Simulation summary

formula  symmetry  system  functional  remark  E_vac − EF [eV]
rhombohedral Ca5Sr3(11-20) slab  R-3m, #166  8.0 Å film  HSE06 hybrid DFT  -  2.7
orthorhombic Zn3Ca2Ge(110) slab  Pmc21, #26  11.4 Å film  r2SCAN meta-GGA  -  4.4
Cd2SSe  I41/amd  (110) surface, 5.9 Å film  DFT-LDA  -  5.3
MgZr3Pt2PdIn2  Amm2  (010) surface, 19.6 Å film  r2SCAN meta-GGA  -  4.1
Sn2CuAuPd  -  (11-20) surface slab, about 9 Å thick (on the ordered crystal's own axes), with Bi for the outermost Sn  HSE06 hybrid DFT  doubtful  4.4
Ta4MoCr  P4/mmm  (110) surface, 8.9 Å film  DFT (PBEsol)  -  4.7
orthorhombic PdY3(100) slab  Pnma, #62  3.5 Å film  mBEEF  -  2.7
hexagonal Y2PTe(11-20) slab  P63/mmc, #194  10.1 Å film  r2SCAN meta-GGA  -  3.2